Task: estimate the DFT-r2SCAN result for Li2MoO4 in C2/c.
Answer: shear modulus μ 13.1 GPa and Young's modulus 31 GPa